Calculated properties

1. PdCo$_2$ in P-3m1, -2% biaxial strain in the (0001) plane: DFT-PBE density of states within about 0.2 eV of the Fermi level 0.780 states/eV per atom, mean Fermi velocity 4.097 10⁵ m/s, spin polarisation near the Fermi level -55.15 %, largest spin moment on one atom 1.776 μB
2. HfTaSe$_4$ in P2/m: rSCAN density of states within about 0.2 eV of the Fermi level 0.343 states/eV per atom
3. Ni$_5$Pd$_2$ in C2/m, no spin: AM05 density of states within about 0.2 eV of the Fermi level 2.914 states/eV per atom, energy relative to the ferromagnetic start 60.10 meV per Ni atom
4. AlRu$_2$Ta in P4/mmm, +1.5% uniaxial strain along [100], other dimensions held: DFT-PBE density of states within about 0.2 eV of the Fermi level 0.252 states/eV per atom, mean Fermi velocity 4.075 10⁵ m/s, energy relative to the unstrained cell 3.877 meV/atom, uniaxial stress, positive in tension 5.708 GPa
5. Au2GeP2 in Cmcm: DFT-PBE (remark: doubtful) density of states within about 0.2 eV of the Fermi level 0.302 states/eV per atom
6. MnCoAs$_2$ in Pmn2$_1$, at 4 GPa: LAK density of states within about 0.2 eV of the Fermi level 0.320 states/eV per atom, spin polarisation near the Fermi level 49.29 %, largest spin moment on one atom 3.184 μB
7. Al$_5$Ni in C2/m, +1.5% biaxial strain in the (001) plane: DFT-r2SCAN density of states within about 0.2 eV of the Fermi level 0.363 states/eV per atom, mean in-plane stress, positive in tension 2.927 GPa
8. Nb$_4$Te$_3$ in R-3m: DFT-PBEsol density of states within about 0.2 eV of the Fermi level 1.090 states/eV per atom
9. SrCs$_3$ in Pm-3m, on the lattice of Rb3Sr: DFT-r2SCAN density of states within about 0.2 eV of the Fermi level 1.266 states/eV per atom, mean Fermi velocity 3.083 10⁵ m/s, shear modulus (Hill average) 1.74 GPa, Young's modulus (Hill average) 4.64 GPa, elastic constant C11 5.43 GPa, elastic constant C12 4.27 GPa
10. NbMo in Pm-3m: DFT (LDA) density of states within about 0.2 eV of the Fermi level 0.569 states/eV per atom, mean Fermi velocity 8.759 10⁵ m/s, energy relative to the Cmm2 structure -59.13 meV/atom
11. delta′-NbN: LAK density of states within about 0.2 eV of the Fermi level 0.163 states/eV per atom, mean Fermi velocity 4.244 10⁵ m/s
12. Ti$_3$Hf in P-6m2: DFT-r2SCAN density of states within about 0.2 eV of the Fermi level 0.864 states/eV per atom, mean Fermi velocity 3.011 10⁵ m/s